Simulation summary

## non-crystalline InGaZnO4 formed by cooling at 3 kelvin per picosecond, O atom (bonded to 2 In, 1 Ga and 1 Zn at 1.95 to 2.15 Å), pristine, quenched model 4
LAK on r2SCAN geometries results
remark: such values missed their lab check; a learned potential made the glass
¹⁷O C_Q: 2.13 MHz